Calculations on Mo(CO)6 adsorbed on a full inhibitor layer of benzenethiol (bound by PhSH → C6H5* + S* + ½ H2; 2.0 per nm²), less one molecule per cell, on clean Mo(110) (1.54 nm² periodic slab model) with r2SCAN+rVV10 (remark: not checked against measurements; the adsorbed molecule has taken so much charge that it has all but reacted) yield a ΔE_ads for the molecularly adsorbed state (negative = stable) of -5.08 eV. With ωB97M-V//r2SCAN+rVV10, we obtain for AlCl3 on hydroxylated wurtzite ZnO (10-10) with 3.0 on-top OH, 3.0 bridging OH and 3.0 co-adsorbed H2O molecules per nm² (intact molecule, surface coverage 0.75 nm^-2) (remark: not checked against measurements; counts from the monomer, though the vapour can be largely dimers; a bond of the surface opens) an energy of adsorption, negative when adsorption is favorable of -2.72 eV. With HSE06 on r2SCAN geometries, we obtain for an O atom (bonded to 2 In, 1 Ga and 1 Zn at 1.95 to 2.24 Å) in amorphous phase of In-Ga-Zn-O with 1:3:6 cation stoichiometry (defect-free, melt-quenched sample 4) (remark: such values missed their lab check; a learned potential made the glass) a ¹⁷O quadrupolar coupling constant C_Q of 2.49 MHz. Calculations on P on O's site in B-Nb2O5 (space group C2/c) (on the 4e site with 2 Nb neighbours at a mean 1.93 Å) with r2SCAN meta-GGA yield a d_NN(P–O) at q = +7 of 1.51 Å, a displacement of P from the lattice site in charge state +7 of 2.30 Å, a d_NN(P–O) at q = +5 of 1.59 Å, a displacement of P from the lattice site in charge state +5 of 1.89 Å, a d_NN(P–O) at q = +4 of 1.59 Å and a displacement of P from the lattice site in charge state +4 of 1.91 Å. Calculations on polar orthorhombic (Pca21) ZrO2 with Er on 6.25% of the cation sites and compensating vacancies on 1.56% of the O sites ((001) film at 0% biaxial strain, one quasi-random Zr30Er2O63 cell) with r2SCAN+rVV10 yield an average QTAIM atomic charge of Er of 2.20 e, an average QTAIM atomic charge of Zr of 2.69 e and an average QTAIM atomic charge of O of -1.35 e. With harmonic transition-state theory on RPBE//rev-vdW-DF2, we obtain for the reaction AlCl* → Al* + Cl* on Al-terminated Al3Ti(110) a log₁₀ of the forward rate constant k_f (s⁻¹) at 200 °C of 4.8, a log₁₀ of the forward rate constant k_f (s⁻¹) at 300 °C of 6.1, a log₁₀ of the forward rate constant k_f (s⁻¹) at 400 °C of 7.1, a log10 of the reverse rate constant in s⁻¹ at 300 °C, per site at unit coverages of 9.2 and a log10 of the reactive sticking coefficient at 300 °C of 0.0. With LAK on r2SCAN geometries, we obtain for an O atom (bonded to 2 In and 1 Ga at 1.84 to 2.15 Å) in amorphous In-Ga-Zn oxide (In:Ga:Zn = 2:2:1) (defect-free, quenched sample 8) (remark: such values missed their lab check; a learned potential made the glass) a ¹⁷O quadrupolar coupling constant C_Q of 4.44 MHz. With rev-vdW-DF2, we obtain for the surface reaction CH3N(CH2)CHCHN(CH2)CH3* → CH3N(CH2)CHCHN(CH2)CH2* + H* on the Ni-terminated δ-Ni2Si(100) surface (axes b < a < c) (remark: not checked against measurements) an energy change of the surface reaction, each species adsorbed on its own of 0.54 eV. Calculations on Al replacing Ga, plus added H, near the interface of an amorphous HfO2 layer on amorphous InGa3Zn2O8 (at a depth of 3.0 Å in amorphous InGa3Zn2O8 from interface 1) with HISS (remark: one site in one model; not checked against measurements) yield an energy of reaction for passivation, atoms referenced to H2 molecules, Fermi energy at midgap of a-InGa3Zn2O8 (negative = exothermic) of -2.33 eV. Calculations on a Ga atom (in C2H8GaHfO3; bonded to 2 O and 2 C) of the adsorbed product of the step Hf-O-H* + GaMe3 → Hf-O-GaMe2* + CH4 (earlier: HfCl4 binds at O-H and loses Cl as HCl, then H2O replaces the grafted group's Cl with OH, releasing HCl (three times)) on α-cristobalite SiO2(101) with 4.9 single silanols per nm² (coverage 0.61 per nm²) with HSE06 ΔSCF on r2SCAN+rVV10 geometries (remark: not checked against measurements; the product may have lower forms) yield a Ga 2p3/2 core-level shift (CLS) from gallium coordinated to 3 C in an isolated GaMe3 molecule of -0.27 eV. With ωB97M-V//ωB97X-D3(BJ), we obtain for gaseous Hf(SMe)3 (name: tris(methanethiolato)hafnium) (remark: not checked against measurements; a ground state's spin is unsure) an EA (adiabatic) of 0.76 eV. Calculations on the reaction Hf(NMe2)4 → C8H23HfN4* + H* (by C-H scission, on the surface's metal atoms; Hf(NMe2)4 = tetrakis(dimethylamido)hafnium) on clean (100)-oriented TiN surface (surface cell area 1.16 nm², p = 10 Pa) with transition-state theory on r2SCAN+rVV10 (remark: this method missed its lab check on sticking probabilities; crowded by its periodic images) yield an activation energy for reaction out of the adsorbed state from the Arrhenius equation at 250 °C of 0.82 eV, a log₁₀ of the Arrhenius prefactor for the surface reaction starting from the adsorbed state, in s⁻¹, at 250 °C of 12.3, a log10 of the surface reaction rate constant relative to the adsorbed state, k in s⁻¹, T = 250 °C of 4.4, a base-10 logarithm of the reverse rate coefficient in s⁻¹ at 250 °C of 5.1 and a log10 of the reaction probability at 250 °C of 0.0.